Calculated properties

Within HSE06 on r²SCAN+rVV10 geometries, the antipolar Pbca phase of HfO<sub>2</sub> with 3.12% of the cations replaced by Al, another 3.12% by Y and 1.56% of the O atoms removed for charge compensation (σ = 0, single SQS configuration, Hf<sub>30</sub>AlYO<sub>63</sub>) (remark: not checked against measurements) is found to have a ΔE vs. Pca2_1 of -9.5 meV per formula unit.
Within optB88-vdW//rev-vdW-DF2, CH<sub>2</sub>CH<sub>2</sub>OH adsorbed on a (110) molybdenum surface already carrying 2.3 ethylcyclopentadienyl ligands per square nanometer (slab cell with a surface area of 1.75 nm²) (remark: the same calculation in rev-vdW-DF2 missed its lab check on clean surfaces) is found to have a formation energy relative to CH<sub>4</sub>(g), H<sub>2</sub>O(g) and H<sub>2</sub>(g) of 1.73 eV.
Within RPBE on r²SCAN geometries, Ta-for-W substitution in amorphous W<sub>64</sub>B<sub>20</sub>N<sub>16</sub> (mean of the per-site values) (remark: not checked against measurements; a learned potential made the glass) is found to have an E<sub>sub</sub> (vs. bulk Ta and bulk W) of -0.53 eV.
Within optB88-vdW//rev-vdW-DF2, TiI4(g) + 4/3 NH3(g) -> TiN(s) + 1/6 N2(g) + 4 HI(g) (remark: this method missed its lab check, putting depositions too far uphill) is found to have a ΔE<sub>elec</sub> of reaction of 1.91 eV, a free energy of reaction, ΔG<sub>r</sub>, at 200 °C and a partial pressure of 1 bar for each gas of 0.40 eV, a free energy of reaction, ΔG<sub>r</sub>, at 300 °C and a partial pressure of 1 bar for each gas of 0.19 eV and a free energy of reaction, ΔG<sub>r</sub>, at 400 °C and a partial pressure of 1 bar for each gas of -0.03 eV.
The reaction Si-O + CH3OH → Si-OCH3 + H-O of one molecule with one Si-O bond in BPSG (Si<sub>28</sub>B<sub>6</sub>P<sub>4</sub>O<sub>75</sub> model, Si:B:P = 14:3:2) (one representative site, d(Si–O) = 1.61 Å, ∠Si–O–Si = 137°, attacked Si bound to 4 O, leaving O to 2 Si) was studied in r²SCAN+rVV10 (remark: this method missed its lab check on reaction energies; the glass is a bond-switching model), where its energy of reaction from the separated gas molecule and glass, negative when energetically favored equals 0.44 eV.
Within LAK on r²SCAN geometries, an O atom (of a hydroxyl; neighbours Zn at 2.09 Å (which has 4 O), In at 2.13 Å (5 O), Zn at 2.22 Å (5 O); H at 1.041 Å; 1.04 Å from the defect) at interstitial H (charge -1; as a hydroxyl; nearest metals Zn at 2.4 Å, Ga at 2.5 Å, In at 2.6 Å, Zn at 2.7 Å and Zn at 2.7 Å) in amorphous mixed oxide of indium, gallium and zinc in the atomic proportions 1:4:1 (remark: such values missed their lab check; a learned potential made the glass; it may ionize in a larger cell; metals trap two of the electrons, and in HSE06 such forms are almost never as stable as charge +1) is found to have a ¹⁷O quadrupole coupling constant (C_Q) of -2.47 MHz and a η<sub>Q</sub> of 0.18.
the ZrF<sub>3</sub>-NH<sub>2</sub> + H2O reaction (aq, Zr–N cleavage, cluster model of oxidized Zr nitride surface) (hydrolyzed in pure water, 3 more waters included explicitly) was studied in r²SCAN-D4/SMD//B3LYP-D4 (remark: this method missed its lab check; the metal has fewer neighbors than in many solids, so may react far more easily than its film; the metal may hold too few waters; ωB97M-V's barriers on metals are below measured ones), where its overall free-energy barrier ΔG‡ (25 °C, largest climb from the reactants or any earlier minimum) equals 46.4 kJ/mol and its log10 k (Eyring, per bond, k in s⁻¹, 25 °C, pure water) equals 4.7.
Within r2SCAN, interstitial H in amorphous In-W-Zn oxide (In:W:Zn = 3:1:2) (charge -1, as a hydroxyl whose O is bonded to In at 2.20 Å, In at 2.22 Å, In at 2.36 Å, with the next O 1.84 Å from H) (remark: a learned potential made the glass; this method's wavenumbers just missed their lab check) is found to have a harmonic O-H stretching frequency of 3464 cm^-1, a r(O–H) of 0.978 Å and a Bader charge of H of 0.60 e.